First-principles data

When rutile TiO2 with 2 Ti replaced by In and 1 by Mo in a supercell of 8 formula units (clamped single-domain crystal at 0 K, lowest-energy atomic arrangement found, optimized at zero stress, space group Imm2, referred to ideal rutile axes a ≤ b) is calculated with PBEsol (remark: the same calculation in r2SCAN+rVV10 missed its lab check; the cell is polar, so this may be a frozen ferroelectric's response; undoped rutile TiO2 comes out much too soft), the smallest principal static dielectric constant εs,min is 19.4, the intermediate principal static dielectric constant is 55.7 and the maximum static dielectric eigenvalue ε_max is 138.
We ran r²SCAN+rVV10 with PBEsol's Born charges and ε∞ on a SrTiO3-based perovskite alloy with 1 La on the Sr sublattice and 1 Al on the Ti sublattice per 4 formula units (lowest arrangement found, (110) film clamped to the lattice of SrRuO3, space group P1, pseudocubic axes a ≤ b, single domain at 0 K and fixed strain) (remark: this method missed its lab check; a very soft mode makes the permittivity uncertain normal to the film; functionals disagree on how polar it is; for one orientation of the dopants; the cell is polar, so this may be a frozen ferroelectric's response; its symmetry isn't settled; omits the quantum motion that keeps real SrTiO3 non-polar) and found that its smallest principal static dielectric constant εs,min is 79.9, its intermediate principal static dielectric constant is 125 and its maximum static dielectric eigenvalue ε_max is 800.
We ran LDA on perovskite SrTiO3:Hf (1 Hf_Ti per 4 f.u.) (film orientation: (110), biaxial strain: 0%, space group: P1, axes: pseudocubic with a ≤ b, single domain, temperature: 0 K, fixed strain) (remark: the same calculation in r2SCAN+rVV10 missed its lab check; a very soft mode makes the permittivity uncertain normal to the film; for one orientation of the dopants; the cell is polar, so this may be a frozen ferroelectric's response; omits the quantum motion that keeps real SrTiO3 non-polar) and found that its smallest principal static dielectric constant εs,min is 71.0, its intermediate principal static dielectric constant is 151 and its maximum static dielectric eigenvalue ε_max is 165.
We ran r²SCAN+rVV10 with PBEsol's Born charges and ε∞ on TiO2 in its rutile form ((110) film strained 25% of the way to the lattice of RuO2, space group Cmmm, the ideal rutile cell's axes a ≤ b, single domain at 0 K and fixed strain) (remark: this method missed its lab check; functionals disagree on whether it's polar; its symmetry isn't settled; undoped rutile TiO2 comes out much too soft) and found that its smallest principal static dielectric constant εs,min is 298, its intermediate principal static dielectric constant is 442 and its maximum static dielectric eigenvalue ε_max is 1190.
When perovskite SrTiO3 with 1 Ba for Sr in 4 formula units ((111) film clamped to the lattice of SrRuO3, space group Pm, pseudocubic axes a ≤ b ≤ c, single domain at 0 K and fixed strain) is calculated with PBEsol (remark: the same calculation in r2SCAN+rVV10 missed its lab check; functionals disagree over twofold along one direction; functionals disagree on how polar it is; for one orientation of the dopants; the cell is polar, so this may be a frozen ferroelectric's response; omits the quantum motion that keeps real SrTiO3 non-polar), the smallest principal static dielectric constant εs,min is 112, the intermediate principal static dielectric constant is 199 and the maximum static dielectric eigenvalue ε_max is 249.
When KNbO3 perovskite ((001) epilayer, biaxial strain 0%, SG R3m, pseudocubic a ≤ b, single domain, T = 0 K, const. strain) is calculated with r²SCAN+rVV10 with PBEsol's Born charges and ε∞ (remark: this method missed its lab check; the cell is polar, so this may be a frozen ferroelectric's response), the smallest principal static dielectric constant εs,min is 28.0, the intermediate principal static dielectric constant is 48.9 and the maximum static dielectric eigenvalue ε_max is 49.8.
When YAlO3 perovskite (Pnma (No. 62), zero-stress lattice, pseudocubic setting a ≤ b ≤ c, mechanically clamped single domain at 0 K) is calculated with r²SCAN+rVV10 with PBEsol's Born charges and ε∞, the smallest principal static dielectric constant εs,min is 16.2, the intermediate principal static dielectric constant is 16.4 and the maximum static dielectric eigenvalue ε_max is 17.4.
We ran LDA on a rutile TiO2/SiO2 (110) superlattice (1 and 1 cation planes in turn, stress-free, space group Pmm2, the ideal rutile cell's axes a ≤ b, single domain at 0 K and fixed strain) (remark: the same calculation in r2SCAN+rVV10 missed its lab check; the cell is polar, so this may be a frozen ferroelectric's response; undoped rutile TiO2 comes out much too soft) and found that its smallest principal static dielectric constant εs,min is 24.4, its intermediate principal static dielectric constant is 34.0 and its maximum static dielectric eigenvalue ε_max is 42.1.
We ran LDA on SrHfO3 perovskite (single-domain (110) film, -2% biaxial epitaxial strain, Pnma, apc ≤ bpc, at 0 K and constant strain) (remark: not checked against measurements) and found that its smallest principal static dielectric constant εs,min is 22.0, its intermediate principal static dielectric constant is 23.1 and its maximum static dielectric eigenvalue ε_max is 27.7.
When a rutile cell of 8 TiO2 formula units with 2 Ti replaced with Al and 1 O atom removed (one quasirandom arrangement, zero-stress geometry, space group Cm (No. 8), ideal rutile axis convention a ≤ b, one domain, strain clamped, 0 K) is calculated with LDA (remark: the same calculation in r2SCAN+rVV10 missed its lab check; undoped rutile TiO2 comes out much too soft), the smallest principal static dielectric constant εs,min is 31.6, the intermediate principal static dielectric constant is 40.5 and the maximum static dielectric eigenvalue ε_max is 51.8.
When a rutile cell of 16 TiO2 formula units with 2 Ti replaced with Al and 1 O atom removed (lowest arrangement found, (110) film at 0% biaxial strain, space group Fmm2, the ideal rutile cell's axes a ≤ b, single domain at 0 K and fixed strain) is calculated with r²SCAN+rVV10 with PBEsol's Born charges and ε∞ (remark: this method missed its lab check; functionals disagree on whether it's polar; for one orientation of the dopants; the cell is polar, so this may be a frozen ferroelectric's response; undoped rutile TiO2 comes out much too soft), the smallest principal static dielectric constant εs,min is 63.2, the intermediate principal static dielectric constant is 128 and the maximum static dielectric eigenvalue ε_max is 930.
We ran PBEsol on perovskite SrTiO3:Ba (2 Ba_Sr per 8 f.u.) (one quasi-random cell, stress-free, space group Cm, pseudocubic axes a ≤ b ≤ c, single domain at 0 K and fixed strain) (remark: the same calculation in r2SCAN+rVV10 missed its lab check; the cell is polar, so this may be a frozen ferroelectric's response; omits the quantum motion that keeps real SrTiO3 non-polar) and found that its smallest principal static dielectric constant εs,min is 91.7, its intermediate principal static dielectric constant is 175 and its maximum static dielectric eigenvalue ε_max is 443.
When perovskite SrTiO3 with 1 Ce for Ti in 8 formula units (stress-free, space group R3, pseudocubic axes a ≤ b ≤ c, single domain at 0 K and fixed strain) is calculated with LDA (remark: the same calculation in r2SCAN+rVV10 missed its lab check; the cell is polar, so this may be a frozen ferroelectric's response; omits the quantum motion that keeps real SrTiO3 non-polar), the smallest principal static dielectric constant εs,min is 44.9, the intermediate principal static dielectric constant is 53.8 and the maximum static dielectric eigenvalue ε_max is 53.8.
We ran r²SCAN+rVV10 with PBEsol's Born charges and ε∞ on rutile TiO2 with 3 Ge for Ti in 8 formula units (one quasi-random cell, stress-free, space group C2/m, the ideal rutile cell's axes a ≤ b, single domain at 0 K and fixed strain) (remark: this method missed its lab check; undoped rutile TiO2 comes out much too soft) and found that its smallest principal static dielectric constant εs,min is 43.1, its intermediate principal static dielectric constant is 44.2 and its maximum static dielectric eigenvalue ε_max is 69.8.
We ran LDA on Ruddlesden-Popper Ca3Hf2O7 ((001) film at -2% biaxial strain, space group Cmc21, the ideal Ruddlesden-Popper cell's axes a ≤ b, single domain at 0 K and fixed strain) (remark: not checked against measurements) and found that its smallest principal static dielectric constant εs,min is 21.8, its intermediate principal static dielectric constant is 23.0 and its maximum static dielectric eigenvalue ε_max is 26.3.
We ran r²SCAN+rVV10 with PBEsol's Born charges and ε∞ on the anatase polymorph of TiO2 with 2 O-site vacancies and substitution of 2 Ti by Mg per 8 formula units (most stable ordering identified (P21), optimized at zero stress, undistorted anatase axes labeled so that a ≤ b, single-domain state at 0 K and fixed strain) (remark: this method missed its lab check; the anatase cell is probably only metastable; the anatase cell is partly reconstructed) and found that its smallest principal static dielectric constant εs,min is 15.2, its intermediate principal static dielectric constant is 19.1 and its maximum static dielectric eigenvalue ε_max is 22.3.
When rock-salt MgO with 1 Be for Mg in 16 formula units ((111) film clamped to the lattice of TiN, space group Cm, pseudocubic axes a ≤ b ≤ c, single domain at 0 K and fixed strain) is calculated with LDA (remark: the same calculation in r2SCAN+rVV10 missed its lab check; r2SCAN+rVV10 misses the rise in permittivity seen in real (Be,Mg)O films), the smallest principal static dielectric constant εs,min is 9.80, the intermediate principal static dielectric constant is 9.87 and the maximum static dielectric eigenvalue ε_max is 10.5.
We ran PBEsol on anatase TiO2 co-doped with 1 Lu and 1 Ta on Ti sites per 8 formula units (most stable ordering identified (P2), optimized at zero stress, undistorted anatase axes labeled so that a ≤ b, single-domain state at 0 K and fixed strain) (remark: the same calculation in r2SCAN+rVV10 missed its lab check; functionals disagree over twofold along one direction; functionals disagree on whether it's polar; the cell is polar, so this may be a frozen ferroelectric's response) and found that its smallest principal static dielectric constant εs,min is 22.1, its intermediate principal static dielectric constant is 62.8 and its maximum static dielectric eigenvalue ε_max is 75.0.
When perovskite-phase CaTiO3 with 2 aluminum substituted for titanium and 1 oxygen vacancy for every 8 formula units (lowest-energy configuration found, zero stress, space group P1, pseudocubic axes a ≤ b ≤ c, single-domain response at 0 K and constant strain) is calculated with r²SCAN+rVV10 with PBEsol's Born charges and ε∞ (remark: this method missed its lab check; a very soft mode makes the permittivity uncertain along one axis; the cell is polar, so this may be a frozen ferroelectric's response; r2SCAN+rVV10 overestimates undoped CaTiO3's permittivity), the smallest principal static dielectric constant εs,min is 60.6, the intermediate principal static dielectric constant is 75.8 and the maximum static dielectric eigenvalue ε_max is 285.
We ran r²SCAN+rVV10 with PBEsol's Born charges and ε∞ on CaZrO3 perovskite ((001) film at +3% biaxial strain, space group Cc, pseudocubic axes a ≤ b, single domain at 0 K and fixed strain) (remark: not checked against measurements) and found that its smallest principal static dielectric constant εs,min is 21.0, its intermediate principal static dielectric constant is 24.8 and its maximum static dielectric eigenvalue ε_max is 27.1.
We ran r²SCAN+rVV10 with PBEsol's Born charges and ε∞ on TiO2 in its rutile form (coherent (111) film at -1% biaxial strain, one C2/m domain, ideal rutile axes chosen so that a ≤ b, 0 K, strain held constant) (remark: this method missed its lab check; functionals disagree over twofold along one direction; undoped rutile TiO2 comes out much too soft) and found that its smallest principal static dielectric constant εs,min is 149, its intermediate principal static dielectric constant is 221 and its maximum static dielectric eigenvalue ε_max is 382.
When perovskite GdScO3 ((001) film at +2% biaxial strain, space group P21/m, pseudocubic axes a ≤ b, single domain at 0 K and fixed strain) is calculated with PBEsol (remark: not checked against measurements), the smallest principal static dielectric constant εs,min is 21.9, the intermediate principal static dielectric constant is 29.3 and the maximum static dielectric eigenvalue ε_max is 32.7.
We ran LDA on anatase-type TiO2 containing 2 interstitial H and 1 Ti-site Zn for every 8 formula units (most stable ordering identified (P1), optimized at zero stress, undistorted anatase axes labeled so that a ≤ b, single-domain state at 0 K and fixed strain) (remark: the same calculation in r2SCAN+rVV10 missed its lab check) and found that its smallest principal static dielectric constant εs,min is 21.6, its intermediate principal static dielectric constant is 47.0 and its maximum static dielectric eigenvalue ε_max is 48.2.
We ran PBEsol on perovskite BaTiO3 with 1 N_O and 1 F_O substitutions in 8 formula units (single-domain Cm phase, lowest-energy configuration sampled, clamped at its stress-free lattice, 0 K, pseudocubic axes ordered a ≤ b ≤ c) (remark: the same calculation in r2SCAN+rVV10 missed its lab check; functionals disagree over twofold along one direction; the cell is polar, so this may be a frozen ferroelectric's response) and found that its smallest principal static dielectric constant εs,min is 28.7, its intermediate principal static dielectric constant is 132 and its maximum static dielectric eigenvalue ε_max is 196.
We ran LDA on a rutile cell of 8 TiO2 formula units with 1 Ti replaced with Mg and 1 O atom removed (single-domain (110) thin film coherent with MoO2, at 0 K and constant strain, energetically preferred among sampled configurations, P1 structure, axes a ≤ b of the rutile parent cell) (remark: the same calculation in r2SCAN+rVV10 missed its lab check; for one orientation of the dopants; the cell is polar, so this may be a frozen ferroelectric's response; undoped rutile TiO2 comes out much too soft) and found that its smallest principal static dielectric constant εs,min is 38.9, its intermediate principal static dielectric constant is 39.5 and its maximum static dielectric eigenvalue ε_max is 60.2.
When TiO2 in the rutile structure with Al on 1 of the Ti sites and F on 1 of the O sites in 8 formula units (lowest-energy configuration found, (001) film under +2% biaxial strain, space group Cm, ideal rutile axes with a ≤ b, single domain at 0 K and constant strain) is calculated with LDA (remark: the same calculation in r2SCAN+rVV10 missed its lab check; the cell is polar, so this may be a frozen ferroelectric's response; undoped rutile TiO2 comes out much too soft), the smallest principal static dielectric constant εs,min is 75.3, the intermediate principal static dielectric constant is 94.9 and the maximum static dielectric eigenvalue ε_max is 156.
When hafnium-alloyed rutile TiO2 containing 1 Hf in place of Ti per 8 formula units ((110) film at +2% biaxial strain, space group Cm, the ideal rutile cell's axes a ≤ b, single domain at 0 K and fixed strain) is calculated with LDA (remark: the same calculation in r2SCAN+rVV10 missed its lab check; functionals disagree on whether it's polar; for one orientation of the dopants; the cell is polar, so this may be a frozen ferroelectric's response; its symmetry isn't settled; undoped rutile TiO2 comes out much too soft), the smallest principal static dielectric constant εs,min is 88.3, the intermediate principal static dielectric constant is 233 and the maximum static dielectric eigenvalue ε_max is 2930.
When TiO2 in the rutile structure with Ga on 2 of the Ti sites and Cl on 2 of the O sites in 8 formula units (Cm symmetry, lowest in energy of the configurations tested, zero-stress cell, axes as in ideal rutile (a ≤ b), single domain at constant strain and 0 K) is calculated with r²SCAN+rVV10 with PBEsol's Born charges and ε∞ (remark: this method missed its lab check; the cell is polar, so this may be a frozen ferroelectric's response; undoped rutile TiO2 comes out much too soft), the smallest principal static dielectric constant εs,min is 19.5, the intermediate principal static dielectric constant is 41.9 and the maximum static dielectric eigenvalue ε_max is 43.8.
We ran PBEsol on anatase TiO2 with 4 Y for Ti and 2 O vacancies in 8 formula units (lowest arrangement found, stress-free, space group C2/c, the ideal anatase cell's axes a ≤ b, single domain at 0 K and fixed strain) (remark: the same calculation in r2SCAN+rVV10 missed its lab check; the anatase cell is probably only metastable; the anatase cell is partly reconstructed) and found that its smallest principal static dielectric constant εs,min is 11.1, its intermediate principal static dielectric constant is 11.2 and its maximum static dielectric eigenvalue ε_max is 23.9.
We ran r²SCAN+rVV10 with PBEsol's Born charges and ε∞ on a rutile cell of 16 TiO2 formula units with 2 Ti replaced with Ga and 1 O atom removed (Cm symmetry, lowest in energy of the configurations tested, zero-stress cell, axes as in ideal rutile (a ≤ b), single domain at constant strain and 0 K) (remark: this method missed its lab check; a very soft mode makes the permittivity uncertain along one axis; functionals disagree on how polar it is; the cell is polar, so this may be a frozen ferroelectric's response; undoped rutile TiO2 comes out much too soft) and found that its smallest principal static dielectric constant εs,min is 89.8, its intermediate principal static dielectric constant is 199 and its maximum static dielectric eigenvalue ε_max is 497.
When silicon-alloyed rutile TiO2 containing 1 Si in place of Ti per 8 formula units ((110) film clamped to the lattice of SnO2, space group P1, the ideal rutile cell's axes a ≤ b, single domain at 0 K and fixed strain) is calculated with PBEsol (remark: the same calculation in r2SCAN+rVV10 missed its lab check; for one orientation of the dopants; the cell is polar, so this may be a frozen ferroelectric's response; undoped rutile TiO2 comes out much too soft), the smallest principal static dielectric constant εs,min is 31.2, the intermediate principal static dielectric constant is 44.6 and the maximum static dielectric eigenvalue ε_max is 49.7.
When a rutile TiO2/GeO2 (001) superlattice (1 and 1 cation planes in turn, stress-free, space group Cmmm, the ideal rutile cell's axes a ≤ b, single domain at 0 K and fixed strain) is calculated with LDA (remark: the same calculation in r2SCAN+rVV10 missed its lab check; undoped rutile TiO2 comes out much too soft), the smallest principal static dielectric constant εs,min is 23.1, the intermediate principal static dielectric constant is 33.8 and the maximum static dielectric eigenvalue ε_max is 113.